{"compound": "rhombohedral Pd12CuAu6", "space_group": "R-3, rhombohedral", "method": "r2SCAN", "mean Bader basin volume (Pd) [Å³]": 15.2, "mean Bader basin volume (Cu) [Å³]": 11.6, "mean Bader basin volume (Au) [Å³]": 17.0}
{"compound": "rhombohedral Zr2PTe", "space_group": "R3m, rhombohedral", "method": "r2SCAN", "mean Bader basin volume (Zr) [Å³]": 15.2, "mean Bader basin volume (P) [Å³]": 23.6, "mean Bader basin volume (Te) [Å³]": 32.2}
{"compound": "orthorhombic Ca2Au3Si", "space_group": "Pmm2, orthorhombic", "method": "r2SCAN", "mean Bader basin volume (Ca) [Å³]": 13.3, "mean Bader basin volume (Au) [Å³]": 27.9, "mean Bader basin volume (Si) [Å³]": 20.2}
{"compound": "tetragonal LaNi2SnAs", "space_group": "P4/nmm, tetragonal", "method": "r2SCAN", "mean Bader basin volume (La) [Å³]": 21.5, "mean Bader basin volume (Ni) [Å³]": 15.1, "mean Bader basin volume (Sn) [Å³]": 23.4, "mean Bader basin volume (As) [Å³]": 19.3}